(0001) face of alpha-phase Al₂O₃, fluorinated to 15.3 bridging F per nm², surface F atom (bonded to 2 Al; level with the surface's top heavy atom; one of 21 alike) by r²SCAN+rVV10 → shortest F-Al bond distance 1.76 Å, largest bonded F–Al distance 1.84 Å
clean RuAl(110), F atom (bonded to 2 Al and Ru of the surface) of reacted WF6 (split into F4W (on Al and Ru) and 2 × F (on Al and Ru)), adsorbate coverage of 1.00 per nm² by r²SCAN+rVV10 (remark: other products may be lower) → distance from F to the nearest surface Al atom 1.87 Å, largest F(adsorbate)–Al(surface) bond distance 2.00 Å, adsorbate–surface F–Ru bond length 2.41 Å, height h above the top non-H atom of the adsorbate-free slab 1.4 Å